| Formula | Case | Theory | Remark | Ga 1s binding energy shift without final-state effects, relative to the Ga average in the defect-free film [eV] | Change in the atom's initial-state Ga 1s binding energy on introducing the defect [eV] |
|---|---|---|---|---|---|
| amorphous In-Ga-Zn oxide (In:Ga:Zn = 4:1:1) | Ga atom (bonded to 4 O; 3.13 Å from the defect) at an O vacancy (charge +2; the missing O was bonded to 2 In and 1 Ga; nearest metals In at 2.0 Å, Ga at 2.1 Å, In at 2.7 Å, Zn at 3.1 Å and Ga at 3.1 Å) | r2SCAN meta-GGA | not checked against measurements; a learned potential made the glass; without the cell's charged background, about 0.2 eV higher per unit of positive charge; with the core hole its sign may differ | 0.45 | 0.16 |
| non-crystalline Ga-Zn oxide of metal composition Ga:Zn = 1:1 | Ga atom (with a share of the trapped electrons; neighbours O at 1.93, 1.93 and 1.96 Å; nearest metal Zn at 2.38 Å; 4.32 Å from the defect) at interstitial H (charge -1; as a hydroxyl; nearest metals Ga at 2.3 Å, Zn at 2.4 Å, Zn at 2.6 Å, Zn at 2.7 Å and Zn at 2.9 Å) | r2SCAN meta-GGA | not checked against measurements; a learned potential made the glass; metals trap two of the electrons; without the cell's charged background, about 0.2 eV higher per unit of positive charge; with the core hole its sign may differ | -0.11 | -0.31 |
| non-crystalline Ga-Zn oxide of metal composition Ga:Zn = 1:2 | Ga atom (bonded to 4 O; 3.76 Å from the defect) at an O vacancy with one H 2.6 Å away (charge -1; as H on metal; the missing O was bonded to 4 Zn; the metals nearest to the vacant site are Zn at 1.5 Å, Zn at 1.6 Å, Zn at 1.8 Å, Zn at 2.1 Å and Zn at 3.5 Å) | r2SCAN meta-GGA | not checked against measurements; a learned potential made the glass; metals trap two of the electrons, and in HSE06 such forms are almost never as stable as charge +1; without the cell's charged background, about 0.2 eV higher per unit of positive charge; with the core hole its sign may differ | -0.18 | -0.14 |
| amorphous mixed oxide of indium, gallium and zinc in the atomic proportions 2:1:2 | Ga atom (bonded to 4 O; 2.76 Å from the defect) at interstitial H (charge +1; as a hydroxyl; nearest metals Zn at 2.4 Å, Zn at 2.4 Å, In at 2.5 Å, In at 2.6 Å and Ga at 2.7 Å) | r2SCAN meta-GGA | not checked against measurements; a learned potential made the glass; without the cell's charged background, about 0.2 eV higher per unit of positive charge; with the core hole its sign may differ | 0.32 | 0.15 |
| non-crystalline Ga-Zn oxide of metal composition Ga:Zn = 2:1 | Ga atom (bonded to 4 O; 2.76 Å from the defect) at an O vacancy holding one H (charge +1; as H on metal; the missing O was bonded to 3 Ga; nearest metals Ga at 1.8 Å, Ga at 1.9 Å, Ga at 2.8 Å, Ga at 3.5 Å and Ga at 3.7 Å) | r2SCAN meta-GGA | not checked against measurements; a learned potential made the glass; includes a lasting rearrangement of the glass; without the cell's charged background, about 0.2 eV higher per unit of positive charge; with the core hole its sign may differ | 0.04 | -0.03 |
| amorphous Ga2O3 | Ga atom (with a share of the trapped electrons; neighbours O at 1.94, 1.97, 2.01 and 2.04 Å; nearest metal Ga at 2.52 Å; 1.43 Å from the defect) at an O vacancy (charge 0; the missing O was bonded to 3 Ga; nearest metals Ga at 1.4 Å, Ga at 1.7 Å, Ga at 2.3 Å, Ga at 3.3 Å and Ga at 3.4 Å) | r2SCAN meta-GGA | not checked against measurements; a learned potential made the glass; includes a lasting rearrangement of the glass; with the core hole its sign may differ | -0.38 | -0.64 |
| non-crystalline In-Ga oxide of metal composition In:Ga = 2:1 | Ga atom (bonded to 5 O; 3.23 Å from the defect) at interstitial H (charge -1; as a hydroxyl; nearest metals In at 2.4 Å, Ga at 2.4 Å, In at 2.6 Å, In at 2.6 Å and In at 3.1 Å) | r2SCAN meta-GGA | not checked against measurements; a learned potential made the glass; metals trap two of the electrons, and in HSE06 such forms are almost never as stable as charge +1; includes a lasting rearrangement of the glass; without the cell's charged background, about 0.2 eV higher per unit of positive charge; with the core hole its sign may differ | 0.36 | 0.08 |
| amorphous InGaZnO4 | Ga atom (bonded to 5 O; 3.29 Å from the defect) at an O vacancy (charge +2; the missing O was bonded to 2 In and 2 Ga; nearest metals In at 2.2 Å, Ga at 2.3 Å, Ga at 2.4 Å, In at 2.7 Å and Ga at 3.3 Å) | r2SCAN meta-GGA | not checked against measurements; a learned potential made the glass; without the cell's charged background, about 0.2 eV higher per unit of positive charge; with the core hole its sign may differ | -0.26 | 0.28 |